[DFT-LDA] Ba₂Mg₆Si₂Ge [Ima2, orthorhombic] (remark: doubtful: it includes the strain energy of another functional's geometry): energy relative to the Amm2 ordering = 0.075 meV atom⁻¹
[HSE12s+SOC] RuPd₃Ir₂Si₃ [Ima2, orthorhombic] (remark: doubtful: it includes the strain energy of another functional's geometry): energy relative to the Amm2 ordering = 2.826 meV atom⁻¹
[HISS] ordered Ta₁.₅Nb₀.₅Ru [P1̄, triclinic] (remark: doubtful: it includes the strain energy of another functional's geometry): energy relative to the Amm2 ordering = 6.533 meV atom⁻¹
[DFT (PBEsol)] KTlInF7 [Imma], Imm2 order with 0% unlike pairs: energy relative to the Amm2 ordering = -1.624 meV atom⁻¹
[rSCAN] ordered Mg₃Si₀.₅Ge₁.₅ [Immm, orthorhombic] (remark: doubtful: it includes the strain energy of another functional's geometry): energy relative to the Amm2 ordering = -1.424 meV atom⁻¹
[WC] Sc₂InGaN₄ [Pm, monoclinic] (remark: doubtful: it includes the strain energy of another functional's geometry): energy relative to the Amm2 ordering = -16.75 meV atom⁻¹
[DFT (PBEsol)] GeSn₃TeSe₃ [Imma, orthorhombic], ordering with Imma symmetry, 42% of pairs unlike (remark: doubtful: the cells may differ in a second way, such as a distortion that only some of them made, so their differences needn't come from the stated change): energy relative to the Amm2 ordering = 14.59 meV atom⁻¹
[sX-LDA] InGa2BP4 [Imm2] (remark: doubtful: it includes the strain energy of another functional's geometry): energy relative to the Amm2 ordering = -24.67 meV atom⁻¹